Simulation summary

Q: What does r2SCAN-D4//ωB97X-D3(BJ) give for the gas-phase ligand exchange Ru(MeCp)2 + AlH3 → RuH(MeCp) + AlH2(MeCp) (remark: not checked against measurements)?
A: The enthalpy of reaction at 298 K is 266.1 kJ/mol.